First-principles data

a free-standing (111) film of 5 cation layers cut from cubic (Fm-3m) ZrO2, with 2 × (O replaced by NH) on each face per 45 Å² cell | r2SCAN+rVV10 (remark: not checked against measurements; the film left that phase as it relaxed, and what it became depends on the search) | change from the bulk in the spacing between cation layers 1 and 2 (counted from the surface, mean of both faces): 0.3 % | change from the bulk in the spacing between cation layers 2 and 3 (counted from the surface, mean of both faces): 1.7 %
a free-standing (010) film of 6 cation layers cut from polar orthorhombic (Pca21) Hf0.5Zr0.5O2, polar axis c, Hf and Zr in alternate planes, with 1 HF taken up on each face per 27 Å² cell | r2SCAN+rVV10 (remark: not checked against measurements) | change from the bulk in the spacing between cation layers 1 and 2 (counted from the surface, mean of both faces): -1.5 % | change from the bulk in the spacing between cation layers 3 and 4 (counted from the surface, mean of both faces): -0.6 %